Computed values

Crystal  Case  Method  Remark  Segregation energy from substitutional solution in the NiSi$_{2}$ bulk (negative when the solute is bound) [eV]
P occupying a Ni site at the coincidence-site-lattice Σ5 (310)[001] symmetric tilt boundary in fluorite NiSi$_{2}$  most compressed Ni substitutional site, solute coverage 1/0.92 nm⁻²  r²SCAN  not checked against measurements  -0.32